[DFT (r2SCAN)] Y2Cu3Ga2 (space group C2/m): elastic stiffness constant C44 = 52.9 GPa, elastic stiffness constant C55 = 28.0 GPa, elastic stiffness constant C66 = 48.1 GPa, elastic stiffness constant C15 = -0.4 GPa, elastic stiffness constant C25 = -19.2 GPa, elastic stiffness constant C35 = 1.5 GPa
[DFT (r2SCAN)] Cs3Gd(PO4)2 (space group P21): elastic stiffness constant C44 = 18.3 GPa, elastic stiffness constant C55 = 16.0 GPa, elastic stiffness constant C66 = 16.0 GPa, elastic stiffness constant C15 = -3.2 GPa, elastic stiffness constant C25 = 0.8 GPa, elastic stiffness constant C35 = -0.3 GPa
[DFT (r2SCAN)] LaPd4P2 (space group P42/mnm): elastic stiffness constant C11 = 183 GPa, elastic stiffness constant C12 = 108 GPa, elastic stiffness constant C13 = 134 GPa, elastic stiffness constant C33 = 177 GPa, elastic stiffness constant C44 = 59.7 GPa, elastic stiffness constant C66 = 29.2 GPa
[r2SCAN+U] BiFe(SeO3)3 (space group P212121): elastic stiffness constant C44 = 15.5 GPa, elastic stiffness constant C55 = 36.2 GPa, elastic stiffness constant C66 = 41.5 GPa
[DFT (r2SCAN)] Mg2Rh4Ga3 (space group C2/m): elastic stiffness constant C46 = 5.3 GPa
[DFT (r2SCAN)] Sr2MgAu4Al3 (space group P-4m2): elastic stiffness constant C11 = 107 GPa, elastic stiffness constant C12 = 47.9 GPa, elastic stiffness constant C13 = 67.9 GPa, elastic stiffness constant C33 = 91.5 GPa, elastic stiffness constant C44 = 24.8 GPa, elastic stiffness constant C66 = 19.1 GPa
[r2SCAN+U] Sr4FeNbO8 (space group Cmmm): elastic stiffness constant C11 = 221 GPa, elastic stiffness constant C12 = 86.3 GPa, elastic stiffness constant C13 = 80.4 GPa, elastic stiffness constant C22 = 238 GPa, elastic stiffness constant C23 = 86.2 GPa, elastic stiffness constant C33 = 220 GPa
[r2SCAN+U] CaVO3 (space group P-1): elastic stiffness constant C45 = -1.9 GPa, elastic stiffness constant C46 = 27.5 GPa, elastic stiffness constant C56 = -0.5 GPa